First-principles data

formula; space group; system; theory; HSE06 hole DOS mass [mₑ]
BaCdAsF; P4/nmm; -; HSE06 with spin-orbit coupling where it matters, at 300 K; 1.04
AsBaFZn; P4/nmm; -; HSE06 with spin-orbit coupling where it matters, at 300 K; 1.19
BaCdO₂; Pnma; -; HSE06 with spin-orbit coupling where it matters, at 300 K; 3.48
S₃Sr; P-42₁m; -; HSE06 with spin-orbit coupling where it matters, at 300 K; 4.35
zinc-blende CdS; F-43m; -; HSE06 with spin-orbit coupling where it matters, at 300 K; 1.62
Be2Ge2AsP3; C2; carriers: holes; HSE06 with spin-orbit coupling where it matters, at 300 K; 0.44
chalcopyrite As₂CdSi; I-42d; -; HSE06 with spin-orbit coupling where it matters, at 300 K; 0.29
Al₂As₄Ca₃; C2/c; -; HSE06 with spin-orbit coupling where it matters, at 300 K; 0.37